| compound | space group | case | method | remark | ΔE_f [eV] |
|---|---|---|---|---|---|
| In4Se3S | P3m1 | Va_S (q = 0), 32-site supercell, all Δμ = 0 relative to the elemental phases | MACE-MPA-0+D3(BJ) (machine-learned potential) | - | 2.74 |
| CoZnTe2 | P-4m2 | neutral Co interstitial, under +3% of biaxial strain in the (001) plane, 32-atom cell, from the pure elements | PET-OMat-S (machine-learned potential) | - | 0.84 |
| Cu2CdTiS4 | I-42m | Va_Ti (q = 0), 32-site supercell, all Δμ = 0 relative to the elemental phases | MACE-MPA-0+D3(BJ) (machine-learned potential) | - | 5.63 |
| MgZnO2 | P3m1 | neutral O vacancy (next to 1 Mg and 3 Zn), 36-atom cell, from the pure elements | MS2 | doubtful: it includes the strain energy of another functional's geometry | 4.37 |
| CuInSe2 | P-4m2 | neutral O interstitial, 32-atom cell, from the pure elements | MACE-MPA-0 (machine-learned potential) | - | -0.35 |
| MgZn7O8 | Amm2 | Va_O (q = 0) (site 1 of 5), 32-site supercell, all Δμ = 0 relative to the elemental phases | r2SCAN | - | 4.13 |
| FePtNi6 | P4/mmm | Va_Ni (q = 0) (next to 8 Ni and 4 Pt), 32-site supercell, all Δμ = 0 relative to the elemental phases | PBE | doubtful: it includes the strain energy of another functional's geometry | 1.00 |
| GeSiN2O | Cm | Si_i (q = 0), 30-site supercell, all Δμ = 0 relative to the elemental phases | PBEsol+D3(BJ) | doubtful: it includes the strain energy of another functional's geometry | 2.80 |
| WMoO6 | Pm | Va_Mo (q = 0), 32-site supercell, all Δμ = 0 relative to the elemental phases | rev-vdW-DF2 | - | 10.85 |
| SnSi4Ge5 | Cm | Sn_Si (q = 0) (site 4 of 4), 30-site supercell, all Δμ = 0 relative to the elemental phases | PET-OMat-S (machine-learned potential) | - | 0.18 |
| In2GaB3N3P3 | P31m | P_i (q = 0), 36-site supercell, all Δμ = 0 relative to the elemental phases | vdW-DF-C09 | doubtful: it includes the strain energy of another functional's geometry | 4.22 |
| Mg3Sb2 | P-3m1 | neutral Mg vacancy (7-fold site), under -1.5% of biaxial strain in the (0001) plane, 45-atom cell, Mg-rich | LAK | doubtful: it includes the strain energy of another functional's geometry | 1.46 |
| TiSiO4 | F-43m | neutral O vacancy, 24-atom cell, from the pure elements | SevenNet-l3i5 (machine-learned potential) | - | 5.76 |
| Lu2LaIn5Ga4 | Pmm2 | La_In (q = 0) (site 5 of 5), 24-site supercell, all Δμ = 0 relative to the elemental phases | revPBE | doubtful: it includes the strain energy of another functional's geometry | 1.11 |
| In3AlO6 | R3 | Va_In (q = 0) (site 1 of 3), 40-site supercell, all Δμ = 0 relative to the elemental phases | MACE-MPA-0 (machine-learned potential) | - | 6.65 |
| Sn4S5Te3 | Cm | Va_S (q = 0) (site 2 of 4), 24-site supercell, all Δμ = 0 relative to the elemental phases | PET-OMat-S (machine-learned potential) | - | 0.90 |